DFT results

DD-PBE0 on HSE06 geometries run on α-GaN, Mg_{Ga}-Be_{Ga} pair, charge -1, spin 1/2, about C1 symmetry, nucleus: Ga with 4 N at 1.94 to 1.96 Å, 3.44 Å from the atom with the most spin (remark: the sign means little, as η is near 1) finished: ⁶⁹Ga quadrupolar coupling constant C_Q = -5.94 MHz